At the LDA level, ScHgZnAl [F-43m] shows a formation energy per atom of -0.33 eV/atom.

According to PBEsol, orthorhombic RbHgAuS2 [Cmme] has a formation energy per atom of -0.51 eV/atom.

At the HSE06 level, rhombohedral perovskite LaNiO3 (remark: doubtful: it includes the strain energy of another functional's geometry) shows a formation energy per atom of -2.40 eV/atom.

According to r²SCAN, hexagonal NaBeAs [P6_3/mmc] has a formation energy per atom of -0.54 eV/atom.

At the rVV10 level, CdBe4S2Se3 [Imm2] shows a formation energy per atom of -0.82 eV/atom.

According to r²SCAN, tetragonal CaAg2SiSe4 [I-42m] has a formation energy per atom of -0.80 eV/atom.

At the mBEEF level, trigonal LiMgTeI [P3m1] shows a formation energy per atom of -1.16 eV/atom.

According to PET-OMat-S (machine-learned potential), Pb4CdSe5 [I4/m] has a formation energy per atom of -0.54 eV/atom.

At the SOGGA level, tetragonal CaZrIr2 [P4/mmm] shows a formation energy per atom of -0.54 eV/atom.

At the HSE06 level, cubic SbRh3 [Pm-3m] shows a formation energy per atom of -0.48 eV/atom.

According to r²SCAN, RuPd2NiGe2 [P-4m2] has a formation energy per atom of -0.29 eV/atom.

At the AM05 level, tetragonal Fr5HBr4 [I4/m] (remark: doubtful: it includes the strain energy of another functional's geometry) shows a formation energy per atom of -1.39 eV/atom.

At the MACE-MPA-0 (machine-learned potential) level, tetragonal Mg5Se2Te3 [I-4m2] shows a formation energy per atom of -1.03 eV/atom.

At the rSCAN level, Sc2IrNi3 [R-3m] (remark: doubtful: it includes the strain energy of another functional's geometry) shows a formation energy per atom of -0.64 eV/atom.

According to PET-MAD-S 1.6 (machine-learned potential), triclinic Au2HPS4 [P1] has a formation energy per atom of -0.17 eV/atom.

According to PBEsol, orthorhombic calcium carbonate (CaCO3) [Imm2] has a formation energy per atom of -2.30 eV/atom. In experiments on CaCO3 (marble (calcite), R-3c), the formation enthalpy is -1207 kJ/mol (298 K).